formula & symmetry & method & remark & energy of mixing from Sr3Bi2 and Ba3Bi2 in the P-3m1 structure [meV/atom] \\
\hline
BaSr2Bi2 & P-3m1 & r2SCANh & doubtful: it includes the strain energy of another functional's geometry & -15.88 \\